Computed values

InRu3Zr2 (space group P4/mmm), point defect In_Ru^0 (next to 4 In, 6 Ru and 4 Zr), 24-atom supercell, elemental reference states by hybrid DFT (HSE06) (remark: doubtful: it includes the strain energy of another functional's geometry) -> formation energy 1.70 eV
GaTlLi2Se4 (space group I-4), point defect V_Ga^0, 64-atom supercell, elemental reference states by PET-OMat-S (machine-learned potential) -> formation energy 3.53 eV